DFT results

We ran DFT-r2SCAN on Tl3BiSe3 [R3m] and found that its V/N is 32.0 Å³ per atom.

We ran DFT-r2SCAN on Cu3MnP2 [R-3m, rhombohedral] and found that its formation energy from the elements is -0.13 eV/atom.

We ran r²SCAN+rVV10 on PdPtSb2Se2 [P21, monoclinic] and found that its volumetric mass density is 9.05 g/cm3, its ΔE vs. competing phases is 13 meV atom⁻¹, its energy of cohesion is 4.02 eV/atom and its DOS(EF) is 0.52 per eV per atom.

We ran DFT-r2SCAN on Fe3Ni(021) [Cmmm, orthorhombic] and found that its electron work function is 4.37 eV.

We ran DFT-HSE06 on C18CuK4N18O18Rb13 [C2, monoclinic] and found that its calculated direct band gap is 4.90 eV and its bandgap calculated with spin–orbit coupling (SOC) is 4.86 eV.

We ran DFT-r2SCAN on Hf2SiC [P63/mmc] and found that its V/N is 15.4 Å³ per atom.

We ran DFT-r2SCAN on the (1-12) surface of Lu8Hf6O23 [P1] (remark: may be polar) and found that its surface energy per unit area is 1.18 J/m².

We ran a learned potential, on a structure that the potential relaxed and DFT didn't on Hf2Zr2N3Te [P63/mmc] and found that its volume of the MLFF-optimized structure without DFT optimization is 14.16 Å³ per atom, its ΔEf with both energy and relaxation from an ML potential instead of DFT is -1.544 eV/atom and its ΔE_MLIP vs. competing phases (MLIP-relaxed, not DFT-relaxed) is 169 meV atom⁻¹.

When S4Sb3Ta2 [P21/m, monoclinic] is calculated with r²SCAN+D4, the formation energy from the elements is -0.78 eV/atom.

We ran DFT-r2SCAN on N8Pt2Ti9 [I4/mmm, tetragonal] and found that its G-modulus is 150 GPa and its E is 378 GPa.

When O6Rh3Tl [Cmmm, orthorhombic] is calculated with DFT-r2SCAN, the formation energy from the elements is -0.91 eV/atom.

When La7Ni16 [I-42m] is calculated with DFT-PBEsol, the calculated energy band gap is 0.00 eV.

We ran r²SCAN+rVV10 on K3Sc3Te2Se4 [P-3m1] and found that its volumetric mass density is 4.12 g/cm3, its ΔE vs. competing phases is 18 meV atom⁻¹ and its energy of cohesion is 4.34 eV/atom.

When the (10-14) surface of RbBe2(BO3)F2 (RBBF) [R32, rhombohedral] is calculated with DFT-r2SCAN, the surface energy per unit area is 0.51 J/m².

When CaCo3O6 [Cmcm, orthorhombic] is calculated with DFT-r2SCAN, the G-modulus is 70 GPa and the E is 178 GPa.

When Cs2F [P63/mmc] is calculated with DFT-HSE06, the calculated energy band gap is 0.00 eV.